Calculated properties

Within HSE06, the Ru_{Ag} defect in chalcopyrite AlAgSe2 (substituted fraction x = 1/10) is found to have a substitution energy of 1.82 eV. The neutral W_{Nb} defect in W2NbZrN4 (space group P-6m2, no. 187) (32-site supercell) was studied in r2SCAN, where its mean outward shift of the defect site's first shell of neighbours equals -0.045 Å and its largest shift of a host atom equals 0.045 Å. The neutral V_{Ta} defect in CuTaGe2 (space group P4/nmm, no. 129) (32-site supercell) was studied in r2SCAN, where its density of states within about 0.4 eV of the Fermi level equals 0.251 states/eV per atom. The neutral Sc_{Pt} defect (site 1 of 2) in Pt4ScMgSi2 (space group Amm2, no. 38) (24-atom supercell, elemental reference states) was studied in TM (remark: doubtful: it includes the strain energy of another functional's geometry), where its formation energy equals 1.04 eV. Within PBEsol, Nb substituting for V in VMo4 (space group R-3m) (1 in 7) is found to have a substitution energy of 0.18 eV. Within PBEsol, Cu2GeSTe2 (space group Cm) is found to have a volume of 23.2 Å³ per atom. Within HSE06, Ga2MnWO8 (space group Cmmm) is found to have a magnetic moment of 0.25 μB per atom. The Br_{S} defect in AgTi3S6 (space group P-31c, no. 163) (substituted fraction x = 1/24) was studied in HSE06 (remark: doubtful: the cell isn't fully relaxed), where its density of states within about 0.4 eV of the Fermi level equals 0.369 states/eV per atom. The Ta_{Zr} defect in rock-salt ZrN (space group Fm-3m, no. 225) (substituted fraction x = 1/27) was studied in MS-PBEl, where its density of states within about 0.4 eV of the Fermi level equals 0.319 states/eV per atom. Within HSE06, HgGeS (11-20) (space group P3m1, no. 156) (10.7-Å-thick slab) is found to have a theoretical smallest direct gap of 1.571 eV. The neutral V_{Pb} defect in PbCs2Cl2At2 (space group I4/mmm, no. 139) (35-site supercell) was studied in HSE06, where its theoretical widest gap near the Fermi level equals 3.386 eV, its theoretical gap between filled and empty levels equals 0.089 eV and its largest spin moment on one atom equals 0.141 μB. The Na_{Y} defect in α-YC2 (substituted fraction x = 1/8) was studied in MACE-MPA-0 (machine-learned potential), where its substitution energy equals 3.14 eV. Within SCAN+rVV10, Sn2RhCa (001) (space group Cmcm, no. 63) (11.2-Å-thick slab) is found to have a work function of 4.16 eV. V7Nb7Ta7C12P2 (space group P1, no. 1) (closely spaced impurity pair) was studied in r2SCAN (remark: doubtful: the reference from which the result counts may be unsound), where its interaction energy of the pair (negative for attraction) equals -1.170 eV. Sb substituting for Ta in C15 TaV2 (space group Fd-3m) (1 in 8) was studied in HISS, where its density of states within about 0.4 eV of the Fermi level equals 0.735 states/eV per atom. Within PBEsol, the neutral V_{C} defect (site 4 of 6) in Mo2WCr3C6 (space group P3m1, no. 156) (48-atom supercell, elemental reference states) is found to have a formation energy of 1.99 eV. A thin (11-20)-oriented layer of AgNiPt2 (≈8-Å-thick layer) was studied in HSE12 (remark: doubtful), where its work function equals 4.42 eV. Within r2SCAN, SnPb4S5 (010) (space group C2/m, no. 12) (4.1-Å-thick slab) is found to have an ionization energy of 4.92 eV. Cu3Sc2 (space group I4/mmm, no. 139) was studied in r2SCAN, where its lattice constant a equals 3.243 Å, its lattice constant c equals 14.95 Å, its density equals 5.925 g/cm³, its mean distance to the nearest neighbour equals 2.681 Å and its mean distance from Cu to its 14 nearest neighbours equals 2.907 Å. Within r²SCAN0, a neutral O vacancy (site 2 of 3) in GeO2 (space group Ima2) (36-atom cell) is found to have a theoretical widest gap near the Fermi level of 5.805 eV and a theoretical gap between filled and empty levels of 5.805 eV. Experimentally, undoped GeO2 (rutile, P42/mnm) has a band gap of 4.68 eV. Within BLYP, Mg3BN3 (110) (space group P4/mmm, no. 123) (10.9-Å-thick slab) (remark: doubtful: it includes the strain energy of another functional's geometry) is found to have a surface energy of 0.47 J/m². Within PBEsol, a neutral Mg-on-Au antisite in CaMg4Au2 (space group P42/mnm) (28-atom cell, from the pure elements) is found to have a formation energy of 2.08 eV. Within HSE06, the (001) surface of YScN2 (space group I41/amd) (7.0 Å film) is found to have a surface energy of 1.13 J/m². Within DD-RSH-CAM, a neutral Hf-on-Zr antisite in Hf2ZrSiC4 (space group P3m1) (32-atom cell) is found to have a theoretical widest gap near the Fermi level of 1.758 eV and a theoretical gap between filled and empty levels of 1.758 eV. CoPtNi2Al4 (space group P4mm) was studied in r2SCAN, where its density of states within about 0.4 eV of the Fermi level equals 0.393 states/eV per atom, its spin polarisation near the Fermi level equals 6.15 % and its largest spin moment on one atom equals 0.785 μB. Within HSE06, Zr2Hf3CN4 (110) (space group I4mm, no. 107) (6.8-Å-thick slab) (remark: doubtful: it includes the strain energy of another functional's geometry) is found to have a surface energy of 1.52 J/m². Within vdW-DF3-opt2, Ba2Au4AlGe3 (space group P-4m2) is found to have a density of states within about 0.4 eV of the Fermi level of 0.455 states/eV per atom. ZnCdS2 (space group Pmc21, no. 26) was studied in MACE-MPA-0 (machine-learned potential), where its volume equals 23.0 Å³ per atom. Mg3CaF8 (space group Immm, no. 71) was studied in PBE0, where its elastic Debye temperature equals 526.6 K. The (110) surface of Ag2PdSnF8 (space group P-1) (11.2 Å film) was studied in r2SCAN, where its theoretical smallest direct gap equals 1.246 eV. Sn2CdPbS4 (space group C2/m, no. 12) was studied in PBEsol (remark: doubtful: the gap is so narrow that the bands may be inverted), where its electron effective mass equals 0.25 electron masses. Ni2Ir (001) (space group I4/mmm, no. 139) (15.4-Å-thick slab) was studied in HSE12 (remark: doubtful: it includes the strain energy of another functional's geometry), where its surface energy equals 2.29 J/m².